DFT results

amorphous HfO2 with 6.7 OH per nm², reaction [C4H9S]* + GaMe3 → Me* + [C4H9S]GaMe2 (GaMe3 = trimethylgallium) at a full inhibitor layer of butanethiol (bound by BuSH + OH* → C4H9S* + H2O; 3.3 per nm²), less one molecule per cell,, 1.19 nm² cell by r2SCAN+rVV10 (remark: not checked against measurements; one patch of a glass that a learned potential made) → reaction energy including product desorption, relative to the separated reactants 1.83 eV
TiN(111), with a full layer of O in the places of the next N, and H on one O in three, carrying the product of Ru(chd)(CO)3 → Ru(chd)(CO)2* + CO, reaction Ru(chd)(CO)2* + H2 → Ru(chd)(CO)(H2)* + CO, simulation cell cross-section 0.93 nm² by rev-vdW-DF2//r2SCAN+rVV10 (remark: not checked against measurements) → reaction energy with the products still adsorbed, referenced to the separated reactants 1.25 eV, reaction energy including product desorption, relative to the separated reactants 1.49 eV, ΔE_des (gaseous product) 0.24 eV
SiO2(101) (α-cristobalite, 4.9 single SiOH/nm²), reaction O-H* + Hf(MeCp)2Me(OMe) → O-Hf(MeCp)2Me* + MeOH (Hf(MeCp)2Me(OMe) = methoxo(methyl)bis(methylcyclopentadienyl)hafnium), simulation cell cross-section 1.63 nm² by HSE06-D3(BJ)//r2SCAN+rVV10 (remark: not checked against measurements) → reaction energy with the products still adsorbed, referenced to the separated reactants -1.68 eV, reaction energy including product desorption, relative to the separated reactants -0.99 eV, ΔE_des (gaseous product) 0.69 eV
bare W(110) surface, reaction C3H7O* + H2 → iPrOH + H* at a full inhibitor layer of isopropanol (bound by iPrOH → C3H7O* + ½ H2; 4.0 per nm²), simulation cell cross-section 1.48 nm² by rev-vdW-DF2//r2SCAN+rVV10 (remark: r2SCAN+rVV10 missed its lab check on layers' densities and losses) → reaction energy with the products still adsorbed, referenced to the separated reactants 0.25 eV, reaction energy including product desorption, relative to the separated reactants 0.68 eV, ΔE_des (gaseous product) 0.43 eV
bare Cu(111) surface, reaction [C4H9S]* + CoCp(CO)2 → [C4H9S]Co(C5H5)(CO)* + CO (CoCp(CO)2 = dicarbonyl(cyclopentadienyl)cobalt) at a full inhibitor layer of butanethiol (bound by BuSH → C4H9S* + ½ H2; 6.1 per nm²), less one molecule per cell,, simulation cell cross-section 1.48 nm² by optB88-vdW//r2SCAN+rVV10 (remark: not checked against measurements) → reaction energy with the products still adsorbed, referenced to the separated reactants 1.38 eV, reaction energy including product desorption, relative to the separated reactants 1.23 eV
bare Ru(0001) surface, reaction C6H18NSi2* → CH2* + C5H16NSi2* at a full inhibitor layer of hexamethyldisilazane (bound by SiMe3(NHSiMe3) → Si2C6H18N* + ½ H2; 1.9 per nm²), simulation cell cross-section 1.57 nm² by rev-vdW-DF2//r2SCAN+rVV10 (remark: r2SCAN+rVV10 missed its lab check on layers' densities and losses; the products may lie far above their lowest places) → reaction energy to the adsorbed products -0.28 eV